First-principles data

Formula, Space group, Functional, ΔE_f [eV per atom]
monoclinic Ba2Sr2ZnHgBi4, "Cm, No. 8", DFT-PBEsol, -0.75